Q: What does r2SCAN+rVV10 give for CaAu4Cd2 in I4/mmm, #139?
A: The spin polarisation of the current, negative for the minority spin is 0.0 %, the root-mean-square Fermi velocity is 8.66 10⁵ m/s, the lowest plasma frequency of any direction is 5.07 eV, the resistivity times mean free path is 16.7 10⁻¹⁶ Ω m², the resistivity times mean free path, along the best axis is 15.8 10⁻¹⁶ Ω m² and the resistivity times mean free path, along the worst axis is 19.0 10⁻¹⁶ Ω m².

Task: estimate the r2SCAN+rVV10 result for TiTaTe4 in P2/m, #10.
Answer: spin polarisation of the current, negative for the minority spin 0.0 %, root-mean-square Fermi velocity 4.90 10⁵ m/s, lowest plasma frequency of any direction 1.46 eV, resistivity times mean free path 20.9 10⁻¹⁶ Ω m², resistivity times mean free path, along the best axis 14.7 10⁻¹⁶ Ω m² and resistivity times mean free path, along the worst axis 100.0 10⁻¹⁶ Ω m²